Calculated properties

crystal; symmetry; case; functional; calculated bandgap [eV]
W3MoC4; P-6m2; (11-20) surface, 4.3 Å film; hybrid DFT (HSE06); 0.00
Cs2K2TeSe; Imma; -; evGW0@r²SCAN; 3.31
AsSeCl; C2/m; -; DFT (r2SCAN); 1.21
Ba2CuO4; I4/mmm; (001) surface, 19.1 Å film; r²SCAN+D3(BJ)-ATM; 0.00